First-principles data

Task: estimate the HSE06 on r²SCAN geometries result for a hydroxyl's O at an O vacancy holding two H (charge +2) in amorphous In-Ga-Zn oxide (In:Ga:Zn = 1:3:2) (remark: such values missed their lab check; a learned potential made the glass; some sites include a lasting rearrangement of the glass).
Answer: size of the quadrupole coupling C_Q of ¹⁷O (mean over 6 sites) 6.87 MHz, size of the quadrupole coupling C_Q of ¹⁷O (lowest of 6 sites) 6.01 MHz, size of the quadrupole coupling C_Q of ¹⁷O (highest of 6 sites) 7.89 MHz and scatter (1σ) of the size of the quadrupole coupling C_Q of ¹⁷O (over 6 sites) 0.75 MHz

Task: estimate the r²SCAN+rVV10//rev-vdW-DF2 result for gaseous Al2(C5H10N)2H4 in the saturated vapor over solid Al2(C5H10N)2H4 (C5H10N has SMILES C1CC[N-]CC1) (molecular crystal, SG P21/c, 2 f.u./primitive cell) (remark: the same calculation in rev-vdW-DF2 missed its lab check on differences between like compounds; melting and decomposition are ignored; a very soft mode may overstate the entropy and pressure).
Answer: mole fraction (at the temperature where the vapor pressure is 1 Torr) 1

Q: What does DFT-PBEsol give for the band of the scissor of GeH2 bonded to Ge (mixed with the scissor of GeH2 bonded to Ge and Si; one mode per cell) at the reacting site after the step Ge2H6(g) → Ge2H5* + H* (at neighbouring atoms of two dimers in one row (bare Si and bare Si)) on bare silicon (001) surface with a 2×1 reconstruction (cell area 2.4 nm²) (remark: not checked against measurements; the product may have lower forms)?
A: The infrared intensity (per cell, field normal to the surface) is 1.7 km/mol.

Q: What does rev-vdW-DF2 on r²SCAN+rVV10 geometries give for one H2 molecule in amorphous TiO2 network (at the minimum-energy site of one simulation cell, centre 2.29 Å from the closest atom of the guest-free glass, closest contact H···O = 2.23 Å) (remark: not checked against measurements; a learned potential made the glass)?
A: The solution energy (from the free gas, negative if bound) is 0.24 eV.

Q: What does r²SCAN+rVV10 give for the reaction C6H4N3* + H2 → benzotriazole + H* at a full inhibitor layer of benzotriazole (bound by benzotriazole + NH2* → C6H4N3* + NH3; 3.4 per nm²) on a-Si3N4 with an areal density of 4.3 per nm² for NH2 and 4.3 per nm² for NH (1.16 nm² supercell) (remark: its edge-sharing tetrahedra may be unusually reactive; one patch of a glass that a learned potential made; the slab has a lower form)?
A: The length of the new H-Si bond in the product is 1.48 Å.

Q: What does r²SCAN+rVV10 give for the etch step (*O)2SnF2 + HF(g) + H2O(g) → (*O)SnF3···*OH + H2O(g) (HF adding across the Sn-O back bond, with H2O as the proton's relay; once the site has reacted with 1 HF; Sn in place of the reacting Si atom; the site also has a dative bond to *OH) on (101) surface of α-cristobalite SiO2 with a single-silanol density of 4.9 nm⁻² (1.63 nm² surface cell) (remark: a lower adsorbed state, with the proton already passed, may exist)?
A: The zero-point correction to the co-adsorption energy of both molecules before reaction is 0.15 eV.

Q: What does harmonic transition-state theory on RPBE//rev-vdW-DF2 give for the elementary step RhCl2* + * → RhCl* + Cl* on Rh(211)?
A: The log10 of the forward rate constant in s⁻¹ (200 °C) is 11.3, the log10 of the forward rate constant in s⁻¹ (300 °C) is 11.5, the log10 of the forward rate constant in s⁻¹ (400 °C) is 11.6 and the log10 of the backward rate constant in s⁻¹ (300 °C, per site at unit coverages) is 7.1.

Task: estimate the r²SCAN+rVV10 result for La/Al co-doped CaTiO3 perovskite (6 La replacing Ca and 6 Al replacing Ti per 8 f.u.) (one quasi-random cell, stress-free, space group Amm2) (remark: not checked against measurements).
Answer: effective coordination number of La 10.6, largest displacement of La from its ideal site 0.11 Å, mean bond length of Al 1.903 Å, shortest bond of Al 1.872 Å, effective coordination number of Al 6 and largest displacement of Al from its ideal site 0.05 Å